Computed values

With HSE06 (partly with r²SCAN force constants) + T-matrix and Boltzmann transport, we obtain for interstitial F in β-Ga2O3 in C2/m (charge -1, no free-carrier scattering, 1e20 defects/cm³, averaged over directions) (remark: the same calculation in r2SCAN missed its lab check on dopants that give free carriers; the defect's scattering is probably a little low) a phononic thermal conductivity k_ph at 200 K of 22.4 W/(m·K), a phononic thermal conductivity k_ph at 400 K of 10.6 W/(m·K) and a phononic thermal conductivity k_ph at 600 K of 7.12 W/(m·K).
With r²SCAN + T-matrix and Boltzmann transport, we obtain for the silicon monovacancy (V_Si) in beta-silicon nitride (charge state -4, free-carrier scattering neglected, defect concentration 1 × 10²⁰ cm⁻³, directionally averaged) (remark: this method missed its lab check on dopants that give free carriers; the defect's scattering is probably a little low; this method makes the pure crystal's conductivity far too high; a lower structure may have been missed; this charge state may not be the stable one) a phononic thermal conductivity k_ph at 200 K of 122 W/(m·K), a phononic thermal conductivity k_ph at 400 K of 65.9 W/(m·K) and a phononic thermal conductivity k_ph at 600 K of 47.5 W/(m·K).
Calculations on an Au_Al center in wurtzite aluminum nitride (charge state -2, free-carrier scattering neglected, defect concentration 1 × 10²⁰ cm⁻³, directionally averaged) with PBEsol (partly with r²SCAN force constants) + T-matrix and Boltzmann transport (remark: the same calculation in r2SCAN missed its lab check on dopants that give free carriers; the defect's scattering is probably a little low; may not be converged in the phonon mesh; from a small supercell, whose images affect the defect strongly; rough, as an atom is too loosely held to be harmonic) yield a phononic thermal conductivity k_ph at 200 K of 134 W/(m·K), a phononic thermal conductivity k_ph at 400 K of 91.8 W/(m·K) and a phononic thermal conductivity k_ph at 600 K of 68.8 W/(m·K).
Calculations on the nitrogen monovacancy (V_N) in hexagonal gallium nitride (charge state +3, free-carrier scattering neglected, defect concentration 1 × 10²⁰ cm⁻³, directionally averaged) with r²SCAN + T-matrix and Boltzmann transport (remark: this method missed its lab check on dopants that give free carriers; the defect's scattering is probably a little low; a lower structure may have been missed; this charge state may not be the stable one) yield a phononic thermal conductivity k_ph at 200 K of 130 W/(m·K), a phononic thermal conductivity k_ph at 400 K of 75.4 W/(m·K) and a phononic thermal conductivity k_ph at 600 K of 56.1 W/(m·K).
Calculations on a Se_C center in 4H-silicon carbide in P6₃mc (polytype 4H, site C_h, q = +2, N_def = 1E20 cm^-3, carrier scattering excluded, direction-averaged) with PBEsol (partly with r²SCAN force constants) + T-matrix and Boltzmann transport (remark: the same calculation in r2SCAN missed its lab check on dopants that give free carriers; the defect's scattering is probably a little low) yield a phononic thermal conductivity k_ph at 200 K of 269 W/(m·K), a phononic thermal conductivity k_ph at 400 K of 123 W/(m·K) and a phononic thermal conductivity k_ph at 600 K of 84.9 W/(m·K).
Calculations on Sn on Ge's site in zinc-blende GeSi in F-43m (ordered model, neutral, 1e20 defects/cm³) with HSE06 (partly with r²SCAN force constants) + T-matrix and Boltzmann transport (remark: the same calculation in r2SCAN missed its lab check; the real, disordered material conducts heat much less well) yield a phononic thermal conductivity k_ph at 200 K of 107 W/(m·K), a phononic thermal conductivity k_ph at 400 K of 58.8 W/(m·K) and a phononic thermal conductivity k_ph at 600 K of 42.3 W/(m·K).
With HSE06 (partly with r²SCAN force constants) + T-matrix and Boltzmann transport, we obtain for Y on Ga's site in ZnInGaO4 in R3m (ordered model, neutral, 1e20 defects/cm³, averaged over directions) (remark: the same calculation in r2SCAN missed its lab check; the real, disordered material conducts heat much less well) a phononic thermal conductivity k_ph at 200 K of 38.7 W/(m·K), a phononic thermal conductivity k_ph at 400 K of 16.5 W/(m·K) and a phononic thermal conductivity k_ph at 600 K of 10.5 W/(m·K).
Calculations on an As_B center in boron nitride in F4̄3m (charge state +1, 1 unpaired electron, free-carrier scattering neglected, defect concentration 1 × 10²⁰ cm⁻³) with HSE06 (partly with r²SCAN force constants) + T-matrix and Boltzmann transport (remark: the same calculation in r2SCAN missed its lab check on dopants that give free carriers; the defect's scattering is probably a little low; leaves out scattering by the defect's spin or reorientation; from a small supercell, whose images affect the defect strongly) yield a phononic thermal conductivity k_ph at 200 K of 506 W/(m·K), a phononic thermal conductivity k_ph at 400 K of 291 W/(m·K) and a phononic thermal conductivity k_ph at 600 K of 253 W/(m·K).
With PBEsol (partly with r²SCAN force constants) + T-matrix and Boltzmann transport, we obtain for a F_Si center in c-silicon (1E20 defects/cm3 of charge +1, F relaxes away from the ideal site, phonon scattering by carriers not included) (remark: the same calculation in r2SCAN missed its lab check on dopants that give free carriers; from a small supercell, whose images affect the defect strongly; rough, as an atom is too loosely held to be harmonic) a phononic thermal conductivity k_ph at 200 K of 48.3 W/(m·K), a phononic thermal conductivity k_ph at 400 K of 30.2 W/(m·K) and a phononic thermal conductivity k_ph at 600 K of 22.6 W/(m·K).
Calculations on a Si_B center in cubic boron phosphide (1×10²⁰ cm⁻³ of defects in the +1 charge state, neglecting phonon-carrier scattering) with HSE06 (partly with r²SCAN force constants) + T-matrix and Boltzmann transport (remark: the same calculation in r2SCAN missed its lab check on dopants that give free carriers) yield a phononic thermal conductivity k_ph at 200 K of 533 W/(m·K), a phononic thermal conductivity k_ph at 400 K of 224 W/(m·K) and a phononic thermal conductivity k_ph at 600 K of 150 W/(m·K).
With HSE06 (partly with r²SCAN force constants) + T-matrix and Boltzmann transport, we obtain for Li on In's site in bixbyite In2O3 in Ia-3 (C2-symmetric In site, charge -2, no free-carrier scattering, 1e20 defects/cm³) (remark: the same calculation in r2SCAN missed its lab check on dopants that give free carriers; the defect's scattering is probably a little low; the change in the bonds probably reaches beyond the atoms calculated; rough, as an atom is too loosely held to be harmonic) a phononic thermal conductivity k_ph at 200 K of 15.0 W/(m·K), a phononic thermal conductivity k_ph at 400 K of 7.76 W/(m·K) and a phononic thermal conductivity k_ph at 600 K of 5.52 W/(m·K).
Calculations on a Ga_Al center in α-alumina (off-centre Ga configuration, q = -2, n_def = 1 × 10^20 cm^-3, phonon–electron scattering omitted, directional avg.) with r²SCAN + T-matrix and Boltzmann transport (remark: this method missed its lab check on dopants that give free carriers; the defect's scattering is probably a little low; may not be converged in the phonon mesh) yield a phononic thermal conductivity k_ph at 200 K of 42.3 W/(m·K), a phononic thermal conductivity k_ph at 400 K of 20.2 W/(m·K) and a phononic thermal conductivity k_ph at 600 K of 14.1 W/(m·K).